| compound | system | theory | remark | result |
|---|---|---|---|---|
| isolated neutral Li–B atom pair | lowest-lying state found, measured from the free-atom dissociation limit | scalar-relativistic LDA | not checked against measurements | interaction potential at an internuclear distance of 0.25 Å 304.1 eV; interaction potential at an internuclear distance of 0.3 Å 209.7 eV; interaction potential at an internuclear distance of 0.35 Å 148.0 eV; interaction potential at an internuclear distance of 0.4 Å 106.4 eV; interaction potential at an internuclear distance of 0.45 Å 77.93 eV; interaction potential at an internuclear distance of 0.5 Å 58.16 eV |
| isolated neutral As–Cs atom pair | lowest-lying state found, measured from the free-atom dissociation limit | scalar-relativistic ωB97M-V | not checked against measurements | interaction potential at an internuclear distance of 2.2 Å 1.439 eV; interaction potential at an internuclear distance of 2.4 Å 0.312 eV; interaction potential at an internuclear distance of 2.6 Å -0.426 eV; interaction potential at an internuclear distance of 2.8 Å -0.980 eV |
| an isolated pair of neutral He and Hg atoms | lowest electronic state found, relative to the separate atoms | scalar-relativistic CCSD(T) | not checked against measurements | interaction potential at an internuclear distance of 2.4 Å 0.279 eV; interaction potential at an internuclear distance of 2.6 Å 0.144 eV; interaction potential at an internuclear distance of 2.8 Å 0.070 eV; interaction potential at an internuclear distance of 3 Å 0.031 eV |
| isolated neutral O–Mo atom pair | lowest-lying state found, measured from the free-atom dissociation limit | scalar-relativistic MP2 | not checked against measurements | interaction potential at an internuclear distance of 0.7 Å 212.8 eV; interaction potential at an internuclear distance of 0.8 Å 116.6 eV; interaction potential at an internuclear distance of 0.9 Å 63.81 eV; interaction potential at an internuclear distance of 1 Å 34.12 eV; interaction potential at an internuclear distance of 1.1 Å 16.94 eV; interaction potential at an internuclear distance of 1.2 Å 6.681 eV |
| isolated neutral Se–Re atom pair | lowest-lying state found, measured from the free-atom dissociation limit | scalar-relativistic PBE0 | not checked against measurements | interaction potential at an internuclear distance of 0.35 Å 8722.8 eV; interaction potential at an internuclear distance of 0.4 Å 5954.4 eV; interaction potential at an internuclear distance of 0.45 Å 4197.8 eV; interaction potential at an internuclear distance of 0.5 Å 3010.8 eV; interaction potential at an internuclear distance of 0.6 Å 1573.0 eV; interaction potential at an internuclear distance of 0.7 Å 873.5 eV |
| isolated neutral Sr–Ba atom pair | lowest-lying state found, measured from the free-atom dissociation limit | scalar-relativistic LDA | not checked against measurements | interaction potential at an internuclear distance of 2.4 Å 2.512 eV; interaction potential at an internuclear distance of 2.6 Å 1.449 eV; interaction potential at an internuclear distance of 2.8 Å 0.895 eV; interaction potential at an internuclear distance of 3 Å 0.599 eV; interaction potential at an internuclear distance of 3.25 Å 0.454 eV; interaction potential at an internuclear distance of 3.5 Å 0.217 eV |
| isolated neutral He–Rb atom pair | lowest-lying state found, measured from the free-atom dissociation limit | scalar-relativistic ωB97M-V | not checked against measurements | interaction potential at an internuclear distance of 0.3 Å 657.5 eV; interaction potential at an internuclear distance of 0.35 Å 475.2 eV; interaction potential at an internuclear distance of 0.4 Å 354.3 eV; interaction potential at an internuclear distance of 0.45 Å 267.8 eV; interaction potential at an internuclear distance of 0.5 Å 204.0 eV; interaction potential at an internuclear distance of 0.6 Å 122.0 eV |
| isolated neutral Ne–Sc atom pair | lowest-lying state found, measured from the free-atom dissociation limit | scalar-relativistic Hartree-Fock | not checked against measurements | interaction potential at an internuclear distance of 0.4 Å 971.8 eV; interaction potential at an internuclear distance of 0.45 Å 715.9 eV; interaction potential at an internuclear distance of 0.5 Å 522.1 eV; interaction potential at an internuclear distance of 0.6 Å 287.0 eV; interaction potential at an internuclear distance of 0.7 Å 169.3 eV; interaction potential at an internuclear distance of 0.8 Å 106.9 eV |
| an isolated pair of neutral Cr and Au atoms | lowest electronic state found, relative to the separate atoms | scalar-relativistic ωB97M-V | not checked against measurements | interaction potential at an internuclear distance of 0.7 Å 737.2 eV; interaction potential at an internuclear distance of 0.8 Å 425.7 eV; interaction potential at an internuclear distance of 0.9 Å 255.6 eV; interaction potential at an internuclear distance of 1 Å 157.8 eV; interaction potential at an internuclear distance of 1.1 Å 99.36 eV; interaction potential at an internuclear distance of 1.2 Å 63.82 eV |
| isolated neutral Xe–W atom pair | lowest-lying state found, measured from the free-atom dissociation limit | scalar-relativistic Hartree-Fock | not checked against measurements; lacks spin-orbit coupling, which matters here | interaction potential at an internuclear distance of 1.2 Å 149.0 eV; interaction potential at an internuclear distance of 1.3 Å 103.0 eV; interaction potential at an internuclear distance of 1.4 Å 71.66 eV; interaction potential at an internuclear distance of 1.5 Å 49.54 eV; interaction potential at an internuclear distance of 1.6 Å 34.62 eV; interaction potential at an internuclear distance of 1.8 Å 17.43 eV |
| isolated neutral Li–Br atom pair | lowest-lying state found, measured from the free-atom dissociation limit | scalar-relativistic r²SCAN | not checked against measurements | interaction potential at an internuclear distance of 0.8 Å 58.58 eV; interaction potential at an internuclear distance of 0.9 Å 39.42 eV; interaction potential at an internuclear distance of 1 Å 26.91 eV; interaction potential at an internuclear distance of 1.1 Å 17.85 eV; interaction potential at an internuclear distance of 1.2 Å 11.10 eV; interaction potential at an internuclear distance of 1.3 Å 6.156 eV |
| an isolated pair of neutral Cl and Sn atoms | lowest electronic state found, relative to the separate atoms | scalar-relativistic CCSD(T) | not checked against measurements | interaction potential at an internuclear distance of 0.4 Å 2862.3 eV; interaction potential at an internuclear distance of 0.45 Å 2075.0 eV; interaction potential at an internuclear distance of 0.6 Å 916.5 eV; interaction potential at an internuclear distance of 0.7 Å 545.0 eV; interaction potential at an internuclear distance of 0.8 Å 329.6 eV; interaction potential at an internuclear distance of 0.9 Å 208.0 eV |
| isolated neutral Cd–Cs atom pair | lowest-lying state found, measured from the free-atom dissociation limit | scalar-relativistic ωB97M-V | not checked against measurements | interaction potential at an internuclear distance of 3.75 Å -0.012 eV |
| isolated neutral Ta–Ir atom pair | lowest-lying state found, measured from the free-atom dissociation limit | scalar-relativistic LDA | not checked against measurements; lacks spin-orbit coupling, which matters here | interaction potential at an internuclear distance of 1.8 Å -5.584 eV; interaction potential at an internuclear distance of 2 Å -8.193 eV |
| isolated neutral Zr–Ta atom pair | lowest-lying state found, measured from the free-atom dissociation limit | scalar-relativistic ωB97M-V | not checked against measurements | interaction potential at an internuclear distance of 0.8 Å 590.5 eV; interaction potential at an internuclear distance of 0.9 Å 357.1 eV; interaction potential at an internuclear distance of 1 Å 217.7 eV |
| isolated neutral Al–Ru atom pair | lowest-lying state found, measured from the free-atom dissociation limit | scalar-relativistic LDA | not checked against measurements | interaction potential at an internuclear distance of 1.1 Å 56.29 eV; interaction potential at an internuclear distance of 1.2 Å 34.30 eV; interaction potential at an internuclear distance of 1.3 Å 20.59 eV; interaction potential at an internuclear distance of 1.4 Å 11.58 eV; interaction potential at an internuclear distance of 1.5 Å 5.674 eV; interaction potential at an internuclear distance of 1.6 Å 1.890 eV |
| isolated neutral Sc–Ga atom pair | lowest-lying state found, measured from the free-atom dissociation limit | scalar-relativistic r²SCAN | not checked against measurements | interaction potential at an internuclear distance of 1.1 Å 62.68 eV; interaction potential at an internuclear distance of 1.2 Å 40.64 eV; interaction potential at an internuclear distance of 1.3 Å 26.49 eV; interaction potential at an internuclear distance of 1.4 Å 17.37 eV; interaction potential at an internuclear distance of 1.5 Å 11.42 eV; interaction potential at an internuclear distance of 1.6 Å 7.488 eV |
| isolated neutral Pd–Te atom pair | lowest-lying state found, measured from the free-atom dissociation limit | scalar-relativistic MP2 | not checked against measurements | interaction potential at an internuclear distance of 1.6 Å 15.15 eV; interaction potential at an internuclear distance of 1.8 Å 3.644 eV; interaction potential at an internuclear distance of 2 Å -0.904 eV; interaction potential at an internuclear distance of 2.2 Å -2.376 eV |
| an isolated pair of neutral S and Hf atoms | lowest electronic state found, relative to the separate atoms | scalar-relativistic ωB97M-V | not checked against measurements; lacks spin-orbit coupling, which matters here | interaction potential at an internuclear distance of 0.9 Å 197.1 eV; interaction potential at an internuclear distance of 1 Å 123.9 eV; interaction potential at an internuclear distance of 1.1 Å 78.41 eV; interaction potential at an internuclear distance of 1.2 Å 50.72 eV; interaction potential at an internuclear distance of 1.3 Å 32.29 eV; interaction potential at an internuclear distance of 1.4 Å 18.94 eV |
| isolated neutral Mg–K atom pair | lowest-lying state found, measured from the free-atom dissociation limit | scalar-relativistic LDA | not checked against measurements | interaction potential at an internuclear distance of 0.9 Å 98.96 eV; interaction potential at an internuclear distance of 1 Å 70.92 eV; interaction potential at an internuclear distance of 1.1 Å 50.01 eV; interaction potential at an internuclear distance of 1.2 Å 34.81 eV; interaction potential at an internuclear distance of 1.3 Å 24.26 eV; interaction potential at an internuclear distance of 1.4 Å 17.12 eV |
| isolated neutral Ni–Mo atom pair | lowest-lying state found, measured from the free-atom dissociation limit | scalar-relativistic Hartree-Fock | not checked against measurements | interaction potential at an internuclear distance of 1.2 Å 45.88 eV; interaction potential at an internuclear distance of 1.3 Å 30.75 eV; interaction potential at an internuclear distance of 1.4 Å 21.52 eV; interaction potential at an internuclear distance of 1.5 Å 15.91 eV; interaction potential at an internuclear distance of 1.6 Å 11.93 eV; interaction potential at an internuclear distance of 1.8 Å 6.736 eV |
| isolated neutral Ca–Cs atom pair | lowest-lying state found, measured from the free-atom dissociation limit | scalar-relativistic CCSD(T) | not checked against measurements; less sure, as one determinant describes the pair poorly | interaction potential at an internuclear distance of 1.8 Å 15.44 eV |
| an isolated pair of neutral Be and Re atoms | lowest electronic state found, relative to the separate atoms | scalar-relativistic PBE0 | not checked against measurements | interaction potential at an internuclear distance of 0.45 Å 656.8 eV; interaction potential at an internuclear distance of 0.5 Å 479.3 eV; interaction potential at an internuclear distance of 0.6 Å 270.0 eV |
| an isolated pair of neutral V and Cr atoms | lowest electronic state found, relative to the separate atoms | scalar-relativistic ωB97M-V | not checked against measurements | interaction potential at an internuclear distance of 0.2 Å 10328.1 eV; interaction potential at an internuclear distance of 0.25 Å 6375.6 eV; interaction potential at an internuclear distance of 0.3 Å 4084.8 eV; interaction potential at an internuclear distance of 0.35 Å 2732.2 eV; interaction potential at an internuclear distance of 0.4 Å 1909.9 eV; interaction potential at an internuclear distance of 0.45 Å 1389.0 eV |
| an isolated pair of neutral Cl and I atoms | lowest electronic state found, relative to the separate atoms | scalar-relativistic r²SCAN | not checked against measurements | interaction potential at an internuclear distance of 0.6 Å 959.1 eV; interaction potential at an internuclear distance of 0.7 Å 575.8 eV; interaction potential at an internuclear distance of 0.8 Å 363.9 eV; interaction potential at an internuclear distance of 0.9 Å 242.3 eV; interaction potential at an internuclear distance of 1 Å 164.1 eV; interaction potential at an internuclear distance of 1.1 Å 111.9 eV |
| an isolated pair of neutral Mg and Ar atoms | lowest electronic state found, relative to the separate atoms | scalar-relativistic r²SCAN | not checked against measurements | interaction potential at an internuclear distance of 1.5 Å 11.12 eV; interaction potential at an internuclear distance of 1.6 Å 7.732 eV; interaction potential at an internuclear distance of 1.8 Å 3.912 eV; interaction potential at an internuclear distance of 2 Å 2.142 eV; interaction potential at an internuclear distance of 2.2 Å 1.270 eV; interaction potential at an internuclear distance of 2.4 Å 0.799 eV |
| isolated neutral Nb–Sn atom pair | lowest-lying state found, measured from the free-atom dissociation limit | scalar-relativistic ωB97M-V | not checked against measurements | interaction potential at an internuclear distance of 2.4 Å -1.331 eV |
| isolated K⁰–K⁰ atom pair | lowest-lying state found, measured from the free-atom dissociation limit | scalar-relativistic ωB97M-V | not checked against measurements | interaction potential at an internuclear distance of 1.1 Å 70.23 eV; interaction potential at an internuclear distance of 1.2 Å 51.01 eV; interaction potential at an internuclear distance of 1.3 Å 37.09 eV; interaction potential at an internuclear distance of 1.4 Å 27.09 eV; interaction potential at an internuclear distance of 1.5 Å 19.73 eV; interaction potential at an internuclear distance of 1.6 Å 14.28 eV |
| isolated neutral Kr–Hf atom pair | lowest-lying state found, measured from the free-atom dissociation limit | scalar-relativistic MP2 | not checked against measurements; lacks spin-orbit coupling, which matters here | interaction potential at an internuclear distance of 1.8 Å 10.02 eV; interaction potential at an internuclear distance of 2 Å 4.837 eV; interaction potential at an internuclear distance of 2.2 Å 2.391 eV; interaction potential at an internuclear distance of 2.4 Å 1.250 eV; interaction potential at an internuclear distance of 2.6 Å 0.674 eV; interaction potential at an internuclear distance of 2.8 Å 0.395 eV |
| an isolated pair of neutral Si and Sr atoms | lowest electronic state found, relative to the separate atoms | scalar-relativistic CCSD(T) | not checked against measurements | interaction potential at an internuclear distance of 1.2 Å 52.78 eV; interaction potential at an internuclear distance of 1.3 Å 35.51 eV; interaction potential at an internuclear distance of 1.4 Å 24.06 eV; interaction potential at an internuclear distance of 1.5 Å 16.47 eV; interaction potential at an internuclear distance of 1.6 Å 11.41 eV; interaction potential at an internuclear distance of 1.8 Å 5.644 eV |
| isolated neutral V–Y atom pair | lowest-lying state found, measured from the free-atom dissociation limit | scalar-relativistic CCSD(T) | not checked against measurements | interaction potential at an internuclear distance of 1.4 Å 17.23 eV; interaction potential at an internuclear distance of 1.5 Å 10.07 eV; interaction potential at an internuclear distance of 1.6 Å 5.610 eV; interaction potential at an internuclear distance of 2 Å -0.157 eV; interaction potential at an internuclear distance of 2.2 Å -0.533 eV |
| isolated neutral Si–Y atom pair | lowest-lying state found, measured from the free-atom dissociation limit | scalar-relativistic r²SCAN | not checked against measurements | interaction potential at an internuclear distance of 1.1 Å 74.51 eV; interaction potential at an internuclear distance of 1.2 Å 48.80 eV; interaction potential at an internuclear distance of 1.3 Å 31.57 eV; interaction potential at an internuclear distance of 1.4 Å 20.23 eV; interaction potential at an internuclear distance of 1.5 Å 12.79 eV; interaction potential at an internuclear distance of 1.6 Å 7.857 eV |